Computed values

Mg8Pd2Sn3 [Cmmm], V_Mg× defect (7-fold site), 26-atom cell, from the pure elements
functional: HSE06
remark: doubtful: it includes the strain energy of another functional's geometry
E_f: 1.22 eV

Sc7AlN8 [Pmmm], V_N× defect (site 4 of 4), 32-atom cell, from the pure elements
functional: r2SCAN
E_f: 3.79 eV

La6IrTe2 [P31m], V_Te× defect, 27-atom cell, from the pure elements
functional: PET-OMat-S (machine-learned potential)
E_f: 3.90 eV

Nb2Mn3Ge [R-3m], V_Ge× defect, 24-atom cell, from the pure elements
functional: PBEsol
E_f: 3.62 eV

MgCd5Te6 [P-4m2], neutral Cd vacancy (site 2 of 3), 24-atom cell, from the pure elements
functional: HSE06
remark: doubtful: it includes the strain energy of another functional's geometry
E_f: 3.53 eV

Sc4Cu2GaAl [R-3m], V_Sc× defect (14-fold site), 32-atom cell, from the pure elements
functional: PET-OMat-S (machine-learned potential)
E_f: 2.04 eV

AuAg3 [C2/m], V_Au× defect, 36-atom cell, Ag-rich
functional: MS-B86bl
remark: doubtful: it includes the strain energy of another functional's geometry
E_f: 0.90 eV

BaAu3Si [R3], V_Si× defect, 35-atom cell, from the pure elements
functional: r2SCAN
remark: doubtful: it includes the strain energy of another functional's geometry
E_f: 1.34 eV

Be2Zn3SSe4 [I-4m2], Zn_S× defect, 50-atom cell, from the pure elements
functional: PBEsol
E_f: 5.11 eV

In7As5Sb2 [I-4m2], V_In× defect (site 3 of 4), 28-atom cell, from the pure elements
functional: r²SCAN+rVV10
remark: doubtful: it includes the strain energy of another functional's geometry
E_f: 2.87 eV

La2PbI2 [P-3m1], Pb_La× defect, 35-atom cell, from the pure elements
functional: MS1
remark: doubtful: it includes the strain energy of another functional's geometry
E_f: 2.41 eV

Zn8SeTe7 [Cm], neutral Te vacancy (site 2 of 5), 32-atom cell, from the pure elements
functional: WC
remark: doubtful: it includes the strain energy of another functional's geometry
E_f: 3.12 eV

HfSnS2Te2 [P3m1], neutral Te-on-S antisite (site 1 of 4), 36-atom cell, from the pure elements
functional: rVV10
E_f: 1.25 eV

La2Ag2SiSn [P3m1], Ag_Si× defect, 24-atom cell, from the pure elements
functional: r2SCAN
remark: doubtful: it includes the strain energy of another functional's geometry
E_f: 1.20 eV

SrRuP [P4/nmm], V_P× defect, 24-atom cell, from the pure elements
functional: PBEsol
E_f: 4.89 eV

Cs2PbPdCl6 [Fm-3m], V_Cl× defect, 40-atom cell, from the pure elements
functional: HSE06
remark: doubtful: it includes the strain energy of another functional's geometry
E_f: 0.56 eV

Sr4BiBr5 [C2/m], V_Br× defect (site 2 of 3), 30-atom cell, from the pure elements
functional: r2SCAN
E_f: 4.51 eV

RbKCd2As2 [P4mm], neutral Rb-on-K antisite, 24-atom cell, from the pure elements
functional: LDA
remark: doubtful: it includes the strain energy of another functional's geometry
E_f: -0.03 eV

La5LuO9 [P3m1], neutral O vacancy (site 7 of 9), 45-atom cell, from the pure elements
functional: r2SCAN
remark: doubtful: it includes the strain energy of another functional's geometry
E_f: 6.88 eV

Ge2Si [I4_1/amd], V_Ge× defect, 30-atom cell, Ge-rich
functional: SCAN
E_f: 3.60 eV

Ru2CoCu [P-6m2], Ru_Cu× defect, 36-atom cell, from the pure elements
functional: PBEsol
E_f: -0.20 eV

PtGaGe [F-43m], Ge_Pt× defect, 24-atom cell, from the pure elements
functional: LDA
remark: doubtful: it includes the strain energy of another functional's geometry
E_f: 1.91 eV

Ba2GaAsP [Pmmn], As_i× defect, 30-atom cell, from the pure elements
functional: PET-OMAD-S (machine-learned potential)
E_f: 0.04 eV

TaMo3 [P4/mmm], Ta_Mo× defect (next to 8 Mo), 32-atom cell, Ta-rich
functional: PET-MAD-S 1.6 (machine-learned potential)
E_f: -0.56 eV